Simulation summary

With HSE06, we obtain for a Ga vacancy near the interface of HfO2 on GaAs(110) (7.1 Å into the GaAs from interface 2, the lower (110) face of GaAs against HfO2, at a site bonded to 4 As) (remark: one site in one model; a metastable level; the defect moves or rebonds away from this site; this method missed its lab check) a (0/-1) charge transition level below the CBM of amorphous HfO2 of 2.29 eV.